First-principles data

ordered HgSe0.5Te0.5 (R3m), Cu_Hg defect (next to 3 Se and 1 Te), 1 in 14; DFT-PBE; substitution energy: 0.5 eV
AuZnP3 (C2/m); PET-OMAD-S (machine-learned potential); bulk modulus: 75 GPa